Crystal, System, Functional, Remark, Bond dissociation energy at 0 K [eV]
Cl atom loss from gaseous NbFCl to form NbF, -, CCSD(T)//ωB97X-D3(BJ), not checked against measurements, 5.19
O atom loss from gaseous WOS to form WS, -, PBE0-D3(BJ)//ωB97X-D3(BJ), not checked against measurements; a ground state's spin is unsure, 7.03
gas-phase dissociation InMe(hfac) → InMe + hfac, hfac: hexafluoroacetylacetonato, r2SCAN-D4//ωB97X-D3(BJ), not checked against measurements, 2.91
gas-phase dissociation Ni(CO)(CNMe) → Ni(CO) + CNMe, CNMe: methyl isocyanide, PBE0-D3(BJ)//ωB97X-D3(BJ), not checked against measurements, 2.12
gas-phase dissociation Sn(SiMe3)Cl3 → Sn(SiMe3)Cl2 + Cl, -, B2GP-PLYP-D3(BJ)//ωB97X-D3(BJ), not checked against measurements, 3.67
O atom loss from gaseous VO2(OH) to form VO(OH), -, PBE0-D3(BJ)//ωB97X-D3(BJ), not checked against measurements, 5.35
loss of CO from Ir(CO)(NH3) to give Ir(NH3) in the gas phase, -, r2SCAN-D4//ωB97X-D3(BJ), not checked against measurements, 3.91
gas-phase dissociation MgCl(NHtBu) → Mg(NHtBu) + Cl, -, B2GP-PLYP-D3(BJ)//ωB97X-D3(BJ), not checked against measurements, 4.81
the gas-phase dissociation AlMe(OAc) → Al(OAc) + CH3, -, B2GP-PLYP-D3(BJ)//ωB97X-D3(BJ), not checked against measurements, 1.85
the gas-phase dissociation Mo(PF3)5 → Mo(PF3)4 + PF3, -, ωB97M-V//ωB97X-D3(BJ), not checked against measurements, 1.63
H atom loss from gaseous PH2 to form PH, -, r2SCAN-D4//ωB97X-D3(BJ), not checked against measurements, 3.25
gas-phase dissociation HfCpBr → HfCp + Br, -, ωB97M-V//ωB97X-D3(BJ), not checked against measurements; a ground state's spin is unsure; spin-contaminated, 4.75